DFT results

compound & case & functional & remark & change in s-orbital occupation in the atomic sphere relative to the same atom in the defect-free structure \\
\hline
a-In-Zn-O (cation ratio In:Zn = 1:5) & Zn atom (with a share of the trapped electrons; neighbours O at 2.00, 2.04 and 2.07 Å; nearest metal Zn at 2.82 Å; 1.68 Å from the defect) at an O vacancy (charge 0; the missing O was bonded to 4 Zn; nearest metals Zn at 1.7 Å, Zn at 1.8 Å, Zn at 1.9 Å, Zn at 2.1 Å and Zn at 3.2 Å) & r2SCAN & a learned potential made the glass; it may ionize in a larger cell & 0.04 \\